{"compound": "planar-constrained hexagonal h-AlN with 8.33% of the cations replaced by Y", "system": "fully relaxed, single Al44Y4N48 SQS", "method": "r2SCAN+rVV10", "remark": "not checked against measurements", "energy relative to the wurtzite phase [meV per formula unit]": 216.4}
{"compound": "rock salt Al0.67Sc0.33N with compensating vacancies on 4.17% of the cation sites and compensating vacancies on 4.17% of the N sites", "system": "fully relaxed, single Al30Sc16N46 SQS", "method": "HSE06 on r2SCAN+rVV10 geometries", "remark": "the same calculation in r2SCAN+rVV10 missed its lab check", "energy relative to the wurtzite phase [meV per formula unit]": 53.3}
{"compound": "layered hexagonal (held flat) GaN with Zn on 25% of the cation sites and Si on 25% of the cation sites", "system": "stress-free, one quasi-random Ga24Zn12Si12N48 cell", "method": "r²SCAN", "remark": "not checked against measurements", "energy relative to the wurtzite phase [meV per formula unit]": 500.8}
{"compound": "planar-constrained hexagonal h-AlN with 8.33% of the cations replaced by Sc", "system": "fully relaxed, single Al44Sc4N48 SQS", "method": "r2SCAN+rVV10", "remark": "not checked against measurements", "energy relative to the wurtzite phase [meV per formula unit]": 173.9}
{"compound": "planar-constrained hexagonal h-GaN with 33.3% of the cations replaced by Lu", "system": "fully relaxed, single Ga32Lu16N48 SQS", "method": "r2SCAN+rVV10", "remark": "not checked against measurements", "energy relative to the wurtzite phase [meV per formula unit]": 237.0}
{"compound": "AlN:Ca,V (4.17 and 2.08 cat%, respectively), layered hexagonal structure with the layers fixed flat", "system": "fully relaxed, single Al45Ca2VN48 SQS", "method": "GGA-PBEsol", "remark": "not checked against measurements", "energy relative to the wurtzite phase [meV per formula unit]": 164.0}
{"compound": "Ca/Hf co-doped rocksalt GaN with 16.7% Ca and 16.7% Hf on the cation sites", "system": "fully relaxed, single Ga32Ca8Hf8N48 SQS", "method": "HSE06 on r2SCAN+rVV10 geometries", "remark": "the same calculation in r2SCAN+rVV10 missed its lab check", "energy relative to the wurtzite phase [meV per formula unit]": 395.6}
{"compound": "cubic (B1) AlN with 2.08% cation-site Be and 2.08% anion-site O substitution", "system": "fully relaxed, single Al47BeN47O SQS", "method": "r2SCAN+rVV10", "remark": "this method missed its lab check", "energy relative to the wurtzite phase [meV per formula unit]": 305.8}